According to PBEsol, Ga7AlN6Sb2 (Pm) has a ⟨d_NN⟩ (N site, 4-fold coordination) of 2.023 Å. According to r2SCAN, double perovskite Sr2VMoO6 (remark: not the ground state; doubtful) has a formation energy from the elements of -2.84 eV atom⁻¹. At the rSCAN level, hexagonal BeIn2P2S (P-6m2) shows a hole conductivity effective mass (directional harmonic mean) of 0.368 mₑ. According to SevenNet-0 (machine-learned potential), monoclinic Si4GeC2Sn (Pm) ((100) in-plane biaxial strain of +1.5%) has an energy difference ΔE with respect to the unstrained lattice of 3.180 meV atom⁻¹ and a mean biaxial stress (tension positive) of 2.059 GPa. At the HSE03 level, tetragonal Pb2TiSnO6 (P4mm) shows a computed band gap of 2.73 eV. According to r2SCAN, monoclinic Sn3Ge4Te7 (C2/m) ((010) in-plane biaxial strain of -1.5%) has a d_max from Ge to its first coordination shell of 3.025 Å and a (010) out-of-plane strain of 0.768 %. According to rSCAN, epsilon-Ag3Sn ((010) in-plane biaxial strain of +0.8%) has a density of states N(E) averaged over approximately E_F ± 0.2 eV of 0.268 states/eV per atom. At the HSE06@PBE level, ZnAl2S4 (Fd-3m) shows a computed band gap of 3.41 eV. Experiment gives ZnAl2S4 (Fd-3m) a band gap of 3.42 eV (spinel).